DFT results

formula; symmetry; theory; result
CaO; -; the Bethe-Salpeter equation (on r2SCAN's bands); "binding energy of the lowest singlet exciton by the Bethe-Salpeter equation 0.586 eV; height of the first bright exciton above the lowest singlet 9 meV; separation of the lowest singlet from the first that isn't dark 9 meV; total oscillator strength of the first bright exciton 7.84 per nm³; best-polarised oscillator strength of the first bright exciton 7.8 per nm³; height of the lowest singlet exciton above the lowest triplet 50.5 meV"
BaPtSe6; R-3, no. 148; r2SCAN+rVV10; calculated band gap 0.9 eV